When an In atom (with a share of the trapped electrons; neighbours O at 2.03, 2.11 and 2.18 Å; nearest metal In at 2.72 Å; 3.72 Å from the defect) at interstitial H (charge -1; as a hydroxyl; nearest metals Zn at 2.6 Å, Zn at 2.6 Å, In at 2.7 Å, Ga at 2.8 Å and Ga at 3.1 Å) in amorphous InGaZnO4 of low density (4.75 g/cm³) is calculated with LAK ΔSCF on r2SCAN geometries (remark: not checked against measurements; a learned potential made the glass; metals trap two of the electrons, and in HSE06 such forms are almost never as stable as charge +1; without the cell's charged background, about 0.2 eV higher per unit of positive charge), the In 3d core-level binding energy shift relative to the In average in the defect-free film is -0.23 eV.